crystal, symmetry, system, method, result, experiment
Y3NiSi3, Imm2, -, r2SCAN, density 4.77 g/cm3; energy relative to the most stable decomposition products 52 meV/atom; E_coh per atom 5.28 eV/atom; DOS at EF 0.63 per eV per atom, -
LiNi3O6, R3, -, r2SCAN, density 5.41 g/cm3; energy relative to the most stable decomposition products 60 meV/atom; E_coh per atom 4.41 eV/atom; DOS at EF 0.22 per eV per atom, -
ZnBe5N4, R3m, -, r2SCAN, density 3.70 g/cm3; E_coh per atom 4.92 eV/atom, -
NaF, I41md, -, r2SCAN+rVV10, density 2.91 g/cm3; E_coh per atom 3.89 eV/atom, "NaF (Fm-3m): cohesive energy = 181.8 kcal/mol, or 3.942 eV per atom (experimental atomization energy per formula unit); NaF (villiaumite, Fm-3m): density = 2.8 g/cm³ (from specific gravity)"
Fe6NiAs, I4/mmm, -, r2SCAN, density 8.04 g/cm3; E_coh per atom 4.45 eV/atom; DOS at EF 0.576 per eV per atom, -
RbTlSn2Po6, P1, -, r2SCAN, density 6.83 g/cm3; E_coh per atom 2.50 eV/atom, -
Fe2P2O7, P21/c, -, r2SCAN+U, density 3.96 g/cm3; energy relative to the most stable decomposition products 52 meV/atom, -
Rb2Hg2InPb, C2/m, -, r2SCAN, density 7.47 g/cm3; energy relative to the most stable decomposition products 98 meV/atom; E_coh per atom 1.47 eV/atom; DOS at EF 0.50 per eV per atom, -
Ba2InTaO6, P4/mmm, -, r2SCAN+rVV10, density 7.75 g/cm3; E_coh per atom 6.24 eV/atom, -
ScV3O6, R3, -, r2SCAN+rVV10, density 4.72 g/cm3; energy relative to the most stable decomposition products 34 meV/atom; E_coh per atom 6.58 eV/atom, -
LiRu2Si2, I4/mmm, -, PBE, density 5.54 g/cm3; energy relative to the most stable decomposition products 121 meV/atom; E_coh per atom 5.23 eV/atom; DOS at EF 0.66 per eV per atom, -
CsBaNb2S6, P-3m1, -, r2SCAN, density 4.21 g/cm3; E_coh per atom 4.86 eV/atom, -
MnF3, Pnma, -, r2SCAN+U, density 3.56 g/cm3; energy relative to the most stable decomposition products -73 meV/atom, "MnF3 (triclinic, distorted rhombohedral, P-1): density = 3.66 g/cm³ (powder, X-ray diffraction)"
MnFe3B4, Pmc21, -, PBE, density 6.85 g/cm3; energy relative to the most stable decomposition products -4 meV/atom; E_coh per atom 5.87 eV/atom; DOS at EF 0.49 per eV per atom, -
Y8Fe2As9, C2/m, -, PBE, density 5.69 g/cm3; energy relative to the most stable decomposition products 45 meV/atom; E_coh per atom 4.99 eV/atom; DOS at EF 0.25 per eV per atom, -
CaCe(AsO4)2, I-4m2, -, r2SCAN, density 4.69 g/cm3; energy relative to the most stable decomposition products -17 meV/atom; E_coh per atom 5.27 eV/atom, -
Ni3O4, Pbam, -, r2SCAN+U, density 6.05 g/cm3, -
NaLi2BiO4, P2/c, -, r2SCAN, density 4.93 g/cm3; energy relative to the most stable decomposition products 100 meV/atom; E_coh per atom 3.76 eV/atom, -
Na3TlAg2O6, C2/m, -, r2SCAN+rVV10, density 6.32 g/cm3; energy relative to the most stable decomposition products 53 meV/atom; E_coh per atom 3.37 eV/atom, -
CsCuMnS2, I-4m2, -, PBE, density 4.56 g/cm3; energy relative to the most stable decomposition products 12 meV/atom; E_coh per atom 3.63 eV/atom, -
Cs4CaCdO4, P21212, -, r2SCAN, density 5.10 g/cm3; E_coh per atom 3.28 eV/atom, -
CsBa2Bi, R-3m, -, r2SCAN+rVV10, density 3.47 g/cm3; E_coh per atom 2.54 eV/atom, -
FeB, Cmcm, -, r2SCAN, density 6.87 g/cm3; energy relative to the most stable decomposition products -52 meV/atom; E_coh per atom 5.69 eV/atom; DOS at EF 0.46 per eV per atom, FeB (Pnma): density = 6.706 g/cm³ (X-ray)
LaNi2Sn2, I4/mmm, no spin, r2SCAN, density 8.01 g/cm3; E_coh per atom 4.51 eV/atom; DOS at EF 0.664 per eV per atom, -
Li2Ni3Fe2O7, Cm, -, r2SCAN+U, density 5.47 g/cm3; energy relative to the most stable decomposition products 9 meV/atom, -
NdPbSb3, Aem2, -, r2SCAN+rVV10, density 7.87 g/cm3; energy relative to the most stable decomposition products 34 meV/atom; DOS at EF 0.33 per eV per atom, -
RbCuHfS3, Cmcm, -, r2SCAN+rVV10, density 5.35 g/cm3; energy relative to the most stable decomposition products -111 meV/atom; E_coh per atom 4.97 eV/atom, -
Ti3Ta2Ge3, P63/mcm, -, r2SCAN, density 9.01 g/cm3; energy relative to the most stable decomposition products 25 meV/atom; E_coh per atom 5.78 eV/atom; DOS at EF 0.65 per eV per atom, -
monoclinic wolframite-type CuWO4, P2/c, -, r2SCAN, density 7.94 g/cm3; energy relative to the most stable decomposition products 13 meV/atom; E_coh per atom 5.65 eV/atom, "CuWO4 (distorted wolframite, P-1): density = 7.79 g/cm³ (single crystal, X-ray density, X-ray diffraction)"
MnThI6, P-31c, -, r2SCAN+U+rVV10, density 5.28 g/cm3; energy relative to the most stable decomposition products 18 meV/atom, -
RbPdCrF6, P42/mmc, -, r2SCAN+U, density 4.31 g/cm3, -
SrTiO3, I4cm, -, r2SCAN, density 5.10 g/cm3; E_coh per atom 6.45 eV/atom, SrTiO3 (Pm-3m): density = 5.13 g/cm³ (synthetic)